{"compound": "gas-phase reaction BCl2(OMe) → BCl(OMe) + Cl", "method": "PBE0-D3(BJ)", "remark": "not checked against measurements", "bond dissociation enthalpy at 298 K [kJ/mol]": 494.8, "reaction entropy at 298 K and 1 bar [J/(mol K)]": 139}
{"compound": "gas-phase reaction Ti(NMe2)3(OPh) → Ti(NMe2)3 + OPh", "method": "CCSD(T)//PBE0-D3(BJ)", "remark": "not checked against measurements", "bond dissociation enthalpy at 298 K [kJ/mol]": 401.1}
{"compound": "the gas-phase reaction Ir(thd)(chd) → Ir(chd) + thd", "system": "chd: 1,3-cyclohexadiene, thd: 2,2,6,6-tetramethyl-3,5-heptanedionato", "method": "PBE0-D3(BJ)", "remark": "not checked against measurements", "bond dissociation enthalpy at 298 K [kJ/mol]": 503.9, "reaction entropy at 298 K and 1 bar [J/(mol K)]": 239}
{"compound": "gas-phase reaction SnCl3(StBu) → SnCl3 + StBu", "method": "CCSD(T)//PBE0-D3(BJ)", "remark": "not checked against measurements", "bond dissociation enthalpy at 298 K [kJ/mol]": 280.7}
{"compound": "gas-phase reaction ReCp(C2Me2)(CO)2 → ReCp(CO)2 + butyne", "system": "C2Me2: 2-butyne, butyne: 2-butyne", "method": "r2SCAN-D4//PBE0-D3(BJ)", "remark": "not checked against measurements", "bond dissociation enthalpy at 298 K [kJ/mol]": 214.4}
{"compound": "gas-phase reaction Ti(C5Me5)Et3 → Ti(C5Me5)Et2 + Et", "method": "ωB97M-V//PBE0-D3(BJ)", "bond dissociation enthalpy at 298 K [kJ/mol]": 203.2, "Gibbs energy of reaction at 298 K and 1 bar [kJ/mol]": 148, "Gibbs energy of reaction at 500 K and 1 bar [kJ/mol]": 111, "Gibbs energy of reaction at 700 K and 1 bar [kJ/mol]": 73}
{"compound": "the gas-phase reaction ReCp(CO)2(PF3) → ReCp(CO)2 + PF3", "method": "ωB97M-V//PBE0-D3(BJ)", "remark": "not checked against measurements", "bond dissociation enthalpy at 298 K [kJ/mol]": 278.3, "Gibbs energy of reaction at 298 K and 1 bar [kJ/mol]": 228, "Gibbs energy of reaction at 500 K and 1 bar [kJ/mol]": 191, "Gibbs energy of reaction at 700 K and 1 bar [kJ/mol]": 155}
{"compound": "the gas-phase reaction Cu(acac)(PEt3) → Cu(acac) + PEt3", "system": "acac: acetylacetonato", "method": "CCSD(T)//PBE0-D3(BJ)", "bond dissociation enthalpy at 298 K [kJ/mol]": 187.2}
{"compound": "gas-phase reaction VCl3(NH2) → VCl3 + NH2", "method": "r2SCAN-D4//PBE0-D3(BJ)", "remark": "not checked against measurements", "bond dissociation enthalpy at 298 K [kJ/mol]": 304.8}
{"compound": "gas-phase reaction AgCl(NCMe) → AgCl + MeCN", "system": "NCMe: acetonitrile", "method": "CCSD(T)//PBE0-D3(BJ)", "remark": "not checked against measurements", "bond dissociation enthalpy at 298 K [kJ/mol]": 118.4}
{"compound": "the gas-phase reaction Mn(CO)4 → Mn(CO)3 + CO", "method": "ωB97M(2)//PBE0-D3(BJ)", "remark": "this method missed its lab check; the functionals disagree widely; far from the other functionals; a ground state's spin is unsure", "bond dissociation enthalpy at 298 K [kJ/mol]": 203.1}
{"compound": "the gas-phase reaction Zr(NHtBu)(OMe)3 → Zr(OMe)3 + NHtBu", "method": "PBE0-D3(BJ)", "remark": "not checked against measurements", "bond dissociation enthalpy at 298 K [kJ/mol]": 373.4, "reaction entropy at 298 K and 1 bar [J/(mol K)]": 198}
{"compound": "gas-phase reaction CH3I → CH2I + H", "method": "ωB97M(2)//PBE0-D3(BJ)", "bond dissociation enthalpy at 298 K [kJ/mol]": 424.1}
{"compound": "gas-phase reaction AlH2(NMe2) → AlH2 + NMe2", "method": "ωB97M(2)//PBE0-D3(BJ)", "remark": "not checked against measurements", "bond dissociation enthalpy at 298 K [kJ/mol]": 406.6}
{"compound": "gas-phase reaction CuCp(SMe2) → CuCp + Me2S", "method": "ωB97M-V//PBE0-D3(BJ)", "remark": "this method missed its lab check", "bond dissociation enthalpy at 298 K [kJ/mol]": 150.7, "Gibbs energy of reaction at 298 K and 1 bar [kJ/mol]": 109, "Gibbs energy of reaction at 500 K and 1 bar [kJ/mol]": 78, "Gibbs energy of reaction at 700 K and 1 bar [kJ/mol]": 47}
{"compound": "gas-phase reaction PbBr → Pb + Br", "method": "PBE0-D3(BJ)", "remark": "spin-orbit coupling is treated only roughly", "bond dissociation enthalpy at 298 K [kJ/mol]": 266.1, "reaction entropy at 298 K and 1 bar [J/(mol K)]": 78}
{"compound": "gas-phase reaction Ag(OEt) → Ag + OEt", "method": "ωB97M(2)//PBE0-D3(BJ)", "remark": "not checked against measurements", "bond dissociation enthalpy at 298 K [kJ/mol]": 181.8}
{"compound": "gas-phase reaction InMe2(CF3) → InMe(CF3) + Me", "method": "CCSD(T)//PBE0-D3(BJ)", "remark": "not checked against measurements", "bond dissociation enthalpy at 298 K [kJ/mol]": 267.6}
{"compound": "gas-phase reaction Zn(hmds)2 → Zn(hmds) + hmds", "system": "hmds: bis(trimethylsilyl)amido", "method": "ωB97M-V//PBE0-D3(BJ)", "remark": "not checked against measurements", "bond dissociation enthalpy at 298 K [kJ/mol]": 405.1, "Gibbs energy of reaction at 298 K and 1 bar [kJ/mol]": 340, "Gibbs energy of reaction at 500 K and 1 bar [kJ/mol]": 293, "Gibbs energy of reaction at 700 K and 1 bar [kJ/mol]": 246}
{"compound": "gas-phase reaction PbCl4 → PbCl3 + Cl", "method": "PBE0-D3(BJ)", "bond dissociation enthalpy at 298 K [kJ/mol]": 242.8, "reaction entropy at 298 K and 1 bar [J/(mol K)]": 150}
{"compound": "the gas-phase reaction Ti(OMe)4(NCMe) → Ti(OMe)4 + MeCN", "system": "NCMe: acetonitrile", "method": "CCSD(T)//PBE0-D3(BJ)", "remark": "not checked against measurements; a ligand is only loosely held", "bond dissociation enthalpy at 298 K [kJ/mol]": 24.9}
{"compound": "gas-phase reaction InCl(OH)2 → InCl(OH) + OH", "method": "PBE0-D3(BJ)", "remark": "not checked against measurements", "bond dissociation enthalpy at 298 K [kJ/mol]": 328.8, "reaction entropy at 298 K and 1 bar [J/(mol K)]": 158}
{"compound": "gas-phase reaction NbMe5 → NbMe4 + Me", "method": "r2SCAN-D4//PBE0-D3(BJ)", "remark": "not checked against measurements", "bond dissociation enthalpy at 298 K [kJ/mol]": 185.2}
{"compound": "gas-phase reaction InH3(OMe2) → InH3 + Me2O", "method": "r2SCAN-D4//PBE0-D3(BJ)", "remark": "this method missed its lab check", "bond dissociation enthalpy at 298 K [kJ/mol]": 58.0}
{"compound": "gas-phase reaction GeH3Et → GeH3 + Et", "method": "ωB97M(2)//PBE0-D3(BJ)", "bond dissociation enthalpy at 298 K [kJ/mol]": 317.4}
{"compound": "the gas-phase reaction Ir(C5Me5)(C2H4)2 → Ir(C5Me5)(C2H4) + C2H4", "method": "ωB97M(2)//PBE0-D3(BJ)", "remark": "not checked against measurements", "bond dissociation enthalpy at 298 K [kJ/mol]": 210.3}
{"compound": "gas-phase reaction SbCl → Sb + Cl", "method": "PBE0-D3(BJ)", "bond dissociation enthalpy at 298 K [kJ/mol]": 310.6, "reaction entropy at 298 K and 1 bar [J/(mol K)]": 95}
{"compound": "gas-phase reaction La(vinyl)Cl2 → LaCl2 + vinyl", "method": "PBE0-D3(BJ)", "remark": "not checked against measurements", "bond dissociation enthalpy at 298 K [kJ/mol]": 327.7, "reaction entropy at 298 K and 1 bar [J/(mol K)]": 163}
{"compound": "gas-phase reaction AlMe2(NMe2) → AlMe2 + NMe2", "method": "ωB97M-V//PBE0-D3(BJ)", "remark": "not checked against measurements", "bond dissociation enthalpy at 298 K [kJ/mol]": 405.5, "Gibbs energy of reaction at 298 K and 1 bar [kJ/mol]": 350, "Gibbs energy of reaction at 500 K and 1 bar [kJ/mol]": 312, "Gibbs energy of reaction at 700 K and 1 bar [kJ/mol]": 275}
{"compound": "the gas-phase reaction Sn(tBu)(NMe2)3 → Sn(NMe2)3 + tBu", "method": "ωB97M(2)//PBE0-D3(BJ)", "bond dissociation enthalpy at 298 K [kJ/mol]": 229.3}
{"compound": "gas-phase reaction AsMe → As + Me", "method": "CCSD(T)//PBE0-D3(BJ)", "bond dissociation enthalpy at 298 K [kJ/mol]": 224.1}
{"compound": "the gas-phase reaction Cu(hfac)2(CO) → Cu(hfac)2 + CO", "system": "hfac: hexafluoroacetylacetonato", "method": "ωB97M-V//PBE0-D3(BJ)", "remark": "this method missed its lab check; a ligand is only loosely held", "bond dissociation enthalpy at 298 K [kJ/mol]": 14.4, "Gibbs energy of reaction at 298 K and 1 bar [kJ/mol]": -19, "Gibbs energy of reaction at 500 K and 1 bar [kJ/mol]": -45, "Gibbs energy of reaction at 700 K and 1 bar [kJ/mol]": -70}